Computed values

VN (P-6m2), dissolved Ni, rich limits set by the pure elements or spontaneous vacancies, ignoring other compounds by optB86b-vdW on r2SCAN geometries (remark: the same calculation in r2SCAN missed its lab check) -> equilibrium activation energy Q for diffusion via V vacancies in the V-rich limit, measured from its lowest-energy site 6.61 eV, equilibrium activation energy for diffusion by the V vacancy mechanism, relative to its most stable site (N-rich limit) 3.88 eV